First-principles data

* Ag2CuIn in Pmn2_1: r²SCAN density 9.671 g/cm³, mean distance to the nearest neighbour 2.823 Å, lattice constant a 4.627 Å, lattice constant b 5.018 Å, lattice constant c 5.829 Å, mean distance from the In site to its 12 nearest neighbours 2.887 Å